PET-MAD-S 1.6 (machine-learned potential) gives AlCo₂Si₂ in P3̄m1 ([11̄00]–[112̄0] shear strain: +3.38%) an energy relative to the unstrained cell of 4.828 meV/atom and a shear stress of 3.820 GPa.